Computed values

PBEsol run on single Ir adatom at an A-type step on Ir(111) with Ni in every other edge site (remark: the adatom is metastable, as it's lower once it enters or rearranges the surface; the added element's arrangement is assumed) finished: distance to the nearest Ir atom (at the step's foot) = 2.50 Å, Bader charge (at the step's foot) = -0.10 e, magnitude of its Hirshfeld spin moment (at the step's foot) = 0.00 μB